| formula | system | method | remark | result |
|---|---|---|---|---|
| Si(111), with one H on each top Si atom | etch step (*Si)2SiBr2 + HBr(g) → (*Si)SiBr3 + *SiH (HBr breaking the Si-Si back bond; once the site has reacted with 1 HBr), 1.15 nm² cell | HSE06-D3(BJ)//r2SCAN+rVV10 | its k-points omit Γ, so the gap may be too wide | theoretical band gap of the thin slab before the reaction step, including surface states 1.90 eV; position of the slab's highest filled level prior to reaction, with the vacuum level set to zero -5.64 eV; energy of the lowest unoccupied state of the initial slab, referenced to vacuum -3.73 eV |
| α-cristobalite SiO2(101) surface with 4.9 single silanol groups/nm² | reaction Ge-O-H* + SiMe3(NMe2) → Ge-O-SiMe3* + HNMe2 (next cycle's ligand exchange; following O-H* + GeCl4 → O-GeCl3* + HCl and then O-GeCl3* + H2O → O-GeCl2(OH)* + HCl and then O-GeCl2(OH)* + H2O → O-GeCl(OH)2* + HCl and then O-GeCl(OH)2* + H2O → O-Ge(OH)3* + HCl; the grafted Ge is bonded to one O of the surface), 1.63 nm² cell | r2SCAN+rVV10 | - | theoretical thin-slab band gap including surface states before the reaction 6.47 eV; theoretical transition-state bandgap of the thin slab with surface states included 4.96 eV; theoretical thin-slab band gap including surface states after the reaction and removal of any gaseous product 5.56 eV |
| amorphous Si3N4 substrate covered with NH2 at 4.3 per nm² and NH at 4.3 per nm² | etch step (*N)3Si(OH) + H2O(g) → (*N)2Si(OH)2 + *NH (H2O breaking the Si-N back bond), at the Si that starts bonded to O at 1.65, N at 1.73, N at 1.78 and N at 1.79 Å, whose 1.79 Å bond breaks, 1.16 nm² cell | HSE06-D3(BJ)//r2SCAN+rVV10 | its edge-sharing tetrahedra may be unusually reactive; one patch of a glass that a learned potential made; one site of one small amorphous model; the surface is metastable, as it has a lower form | theoretical Eg of the thin slab with adsorbed products, surface states included 4.33 eV |
| non-crystalline Al2O3 bearing 7.2 fluorine atoms per nm² | etch step *AlF + *O + HF(g) + HF(g) → *AlF-F + *O-H + HF(g) (HF splitting its H-F bond over AlF and O, with a second HF as the proton's relay), at a site with one Al that starts bonded to F at 1.78, O at 1.80, O at 1.88, O at 1.88 and O at 1.88 Å, 1.11 nm² cell | HSE06-D3(BJ)//r2SCAN+rVV10 | one patch of a glass that a learned potential made; one site of one small amorphous model; the surface is metastable, as it has a lower form | theoretical band gap of the thin slab before the reaction step, including surface states 5.53 eV; position of the slab's highest filled level prior to reaction, with the vacuum level set to zero -9.30 eV; energy of the lowest unoccupied state of the initial slab, referenced to vacuum -3.77 eV; theoretical transition-state bandgap of the thin slab with surface states 5.71 eV; theoretical thin-slab band gap including surface states after the reaction step and removal of any gaseous product 5.74 eV; vacuum-aligned highest occupied level of the product slab, free of gaseous products -9.91 eV |